formula & space group & system & functional & result \\
\hline
FeNiB & Ima2 & - & PET-OMat-S (machine-learned potential) & lowest optical phonon at the zone centre (negative if imaginary) 88.08 cm⁻¹ \\
LiInSnO4 & Pmc21 & - & MACE-MPA-0 (machine-learned potential) & lowest optical phonon at the zone centre (negative if imaginary) 42.85 cm⁻¹ \\
SnO & - & sheet, biaxial in-plane strain ε = +1% & PET-OMAD-S (machine-learned potential) & lowest optical phonon at the zone centre (negative if imaginary) 107.8 cm⁻¹ \\
YLi2B2C & I4/mmm & - & GGA-PBEsol & lowest optical phonon at the zone centre (negative if imaginary) 152.4 cm⁻¹ \\
BaMgS2 & R-3m & - & GGA-PBE & lowest optical phonon at the zone centre (negative if imaginary) 102.3 cm⁻¹; mean electronic relative permittivity 5.589; long-wavelength refractive index (mean over directions) 2.364; birefringence (extraordinary less ordinary index) 0.057 \\
PtSiC & F-43m & - & PET-OMat-S (machine-learned potential) & lowest optical phonon at the zone centre (negative if imaginary) 162.6 cm⁻¹ \\
HfZrN & Cmmm & uniaxially strained by +2% along [010] & r²SCAN & lowest optical phonon at the zone centre (negative if imaginary) 20.16 cm⁻¹ \\
MnFe2PdNi2 & Cm & - & SevenNet-l3i5 (machine-learned potential) & lowest optical phonon at the zone centre (negative if imaginary) 88.64 cm⁻¹ \\